adsorbate-free Ge(100) with buckled Ge-Ge dimers in a p(2×2) arrangement, surface Ge atom (bonded to 3 Ge, and to N of the adsorbate; 0.6 Å below the adsorbate-free surface's top heavy atom) beside reacted NF3 (split into F2N (on Ge) and F (on Ge)), surface coverage 0.78 nm⁻² / r²SCAN ΔSCF on r²SCAN+rVV10 geometries (remark: a 3p hole stands in for the 3d one; other products may be lower) / Ge 3d5/2 core-electron binding energy (CEBE) from the adsorbate-free substrate's vacuum level on a scale anchored to one measured line: 34.07 eV / binding energy offset of the germanium 3d5/2 photoemission peak from the substrate's own peak: 0.27 eV / Ge 3d5/2 initial-state shift vs. the substrate line: 0.10 eV / core-hole screening contribution to the Ge 3d5/2 BE shift relative to the substrate signal: 0.17 eV
(2×1)-reconstructed Si₀.₅Ge₀.₅(100) with each dimer atom capped by a single H, surface Ge atom (bonded to H and 2 Ge, and to Zn of the adsorbate; 0.2 Å above the adsorbate-free surface's top heavy atom) beside reacted ZnEt2 (split into C2H5Zn (on Ge) and C2H5 (on Si)), surface coverage 0.82 nm⁻² / HSE06 ΔSCF on r²SCAN+rVV10 geometries (remark: its lab check passed, but had no case like this; one random arrangement of the alloy; a 3p hole stands in for the 3d one; other products may be lower) / Ge 3d5/2 core-electron binding energy (CEBE) from the adsorbate-free substrate's vacuum level on a scale anchored to one measured line: 33.67 eV / binding energy offset of the germanium 3d5/2 photoemission peak from the substrate's own peak: -0.02 eV